Calculated properties

formula & space group & theory & Fermi-level density of states [per eV per atom] \\
\hline
Ba$_{2}$YS$_{3}$ & P-3m1 & r²SCAN+rVV10 & 0.27 \\
Y6ZnBi2 & P-62m & r²SCAN+rVV10 & 0.38 \\
MgNi$_{10}$P$_{3}$ & Fm-3m & DFT (r2SCAN) & 0.52 \\
Sc$_{4}$CoGa & C2/c & DFT (r2SCAN) & 0.68 \\